* the reaction SiCH3* → CH3* + Si* on Si-terminated NiSi2(111): harmonic transition-state theory on rev-vdW-DF2 (remark: this method missed its lab check on barriers) lg(k_fwd/s⁻¹) at 200 °C 2.5, lg(k_fwd/s⁻¹) at 300 °C 4.3, lg(k_fwd/s⁻¹) at 400 °C 5.5, log10 of the reverse reaction rate per site in s⁻¹ at unit coverages and 300 °C 0.4
* pristine Ru(0001), N atom (in C6H18N3Ti; bonded to 2 C and Ti) of the adsorbed product of the step Ti(NMe2)4 → Ti(NMe2)3* + NMe2*, at a coverage of 0.99/nm²: r²SCAN on r²SCAN+rVV10 geometries (remark: the product may have lower forms; the hole is probably overscreened in this small cell) Q_Bader of N (final state, incl. core-hole charge) -1.19 e, Bader electrons gained by the adsorbate upon core-hole creation (overestimates the charge transfer) 0.75
* a-Al₂O₃ (7.2 OH/nm²), Mg atom (bonded to 2 C, and to 4 O of the surface) of intact adsorbed MgCp2, at a coverage of 0.90/nm²: r²SCAN ΔSCF on r²SCAN+rVV10 geometries (remark: not checked against measurements; one small patch, and a learned potential made the glass; the surface is metastable, as it has a lower form; partly dissociated, with a bond stretched by over 18%; a bond of the surface opens) core-level Mg 2p3/2 binding-energy shift (relative to Mg bonded to 10 C in gaseous MgCp2) -1.17 eV, initial-state part of the Mg 2p3/2 shift (relative to Mg bonded to 10 C in gaseous MgCp2) -0.39 eV, final-state (screening) part of the Mg 2p3/2 shift (relative to Mg bonded to 10 C in gaseous MgCp2) -0.78 eV
* single Mo adatom on the Cu_0.75Sb_0.25 top layer of Cu(111): r²SCAN+rVV10 (remark: functionals disagree on its spin; the added element's arrangement is assumed) adatom–Cu bond length (shortest) at the lowest-barrier diffusion transition state 2.46 angstrom, adatom z coordinate at the saddle point of the easiest hop, with the clean surface's topmost atom at z = 0 1.46 angstrom, Bader charge at the transition state of the lowest-barrier hop 0.48 e, abs(μ_spin) on the adatom (Hirshfeld, easiest-hop saddle) 3.80 μB
* gaseous Mo(NH2)2, name: diamidomolybdenum: binary-encounter-Bethe (BEB) theory on Hartree-Fock orbitals with an ωB97M-V threshold (remark: not checked against measurements; Hartree-Fock's electronic state may differ from DFT's) total electron-impact ionization cross section Q_ion(8 eV) 0.122 Å², total electron-impact ionization cross section Q_ion(10 eV) 0.483 Å², total electron-impact ionization cross section Q_ion(12 eV) 1.25 Å², total electron-impact ionization cross section Q_ion(15 eV) 2.65 Å², total electron-impact ionization cross section Q_ion(20 eV) 4.95 Å², total electron-impact ionization cross section Q_ion(30 eV) 7.92 Å²
* a free-standing (111) film of 5 cation layers cut from polar orthorhombic (Pca21) HfO2, polar axis c, with 2 × (O replaced by NH) on each face per 45 Å² cell: one-shot HSE06 on r²SCAN+rVV10 orbitals and geometries (remark: not checked against measurements; includes the effect of the field from its faces' net charge) excess energy normalised to surface area, averaged over both sides, taking the crystal and free NH₃ and H₂O at 0 K as zero 1.975 J/m^2, E_rel w.r.t. bulk monoclinic P21/c, NH₃(g) and H₂O(g) at 0 K 625.4 meV per cation, total-energy change per substitution of NH for O on the bare film, with uptake of NH₃ and release of H₂O (negative when energetically favoured) 0.866 eV
* Sn in place of one Si atom 2.7 Å below the Si-terminated IrSi(011) surface, axes b < a < c: rev-vdW-DF2 (remark: this method missed its lab check on pure metals) substitution energy E_sub (Sn from solid α-Sn, Si to solid Si) 1.43 eV
* gaseous IrF3Cl⁺, singlet, cation of: chlorotrifluoroiridium: B2GP-PLYP-D3(BJ)//ωB97X-D3(BJ) (remark: a ground state's spin is unsure) singlet–triplet electronic energy gap (E_T − E_S) 0.04 eV, electronic energy difference E(quintet) − E(singlet) 0.17 eV
* gaseous BH(OtBu), name: (tert-butoxo)hydridoboron: binary-encounter-Bethe (BEB) theory on Hartree-Fock orbitals with an ωB97M-V threshold (remark: not checked against measurements) maximum total ionisation cross section by electron impact 13.8 Å², electron impact energy at maximum σ_ion 78 eV
* the reaction NH3* + Br* → NH2* + HBr* on Si-terminated NbSi2(10-12): RPBE//rev-vdW-DF2 (remark: not checked against measurements) reaction energy E_rxn, non-interacting separate adsorbates 0.85 eV
* hexagonal BaPtSb (P-6m2), r2SCAN-relaxed structure: HSE06 (remark: without dispersion, so weakly bound layers or chains may lie too far apart) ρλ along the a axis at constant λ 13.6 ×10⁻¹⁶ Ω m², c-axis ρ₀λ figure of merit in the constant-mean-free-path approximation 72.1 ×10⁻¹⁶ Ω m², ρ_0λ from the directionally averaged conductivity in the constant-mean-free-path approximation 18.7 ×10⁻¹⁶ Ω m²
* a-In-Zn-O (cation ratio In:Zn = 2:1), In atom (bonded to 6 O; 3.30 Å from the defect) at interstitial H (charge -1; as a hydroxyl; nearest metals Zn at 2.3 Å, Zn at 2.5 Å, In at 2.7 Å, In at 2.9 Å and In at 2.9 Å): r2SCAN (remark: not checked against measurements; a learned potential made the glass; it may ionize in a larger cell; metals trap two of the electrons, and in HSE06 such forms are almost never as stable as charge +1; includes a lasting rearrangement of the glass; without the cell's charged background, about 0.2 eV higher per unit of positive charge; with the core hole its sign may differ) In 1s XPS binding energy shift (initial-state approximation) referenced to the mean of all In sites in the defect-free film 0.23 eV, initial-state ΔBE(In 1s) vs. the same atom without the defect 0.13 eV